Calculated properties

According to rev-vdW-DF2, Hf in place of one Ti atom 0.2 Å below the TiN(100) surface (remark: this method missed its lab check on pure metals) has an E_sub (Hf replacing Ti, solid Hf and Ti as references) of -0.19 eV and a seg. energy (ref. like site at depth 4.2 Å, negative favors this site) of -0.45 eV.